BiNa2Tl (Fm-3m), temperature: 300, doping: 20 by r2SCAN meta-GGA → Nv*K* for electrons (n = 10²⁰ cm⁻³, T = 300 K) 6.6, Nv*K* for holes (p = 10²⁰ cm⁻³, T = 300 K) 37.3
hessite (silver telluride), temperature: 300, doping: 20 by r2SCAN meta-GGA → Nv*K* for electrons (n = 10²⁰ cm⁻³, T = 300 K) 2.3, n-type power factor anisotropy at 300 K (best-axis peak over worst-axis value at the same doping) 1.2, Nv*K* for holes (p = 10²⁰ cm⁻³, T = 300 K) 2.0, thermoelectric power factor (PF) anisotropy ratio, best/worst axis, with hole doping optimised for the best axis (T = 300 K) 10.6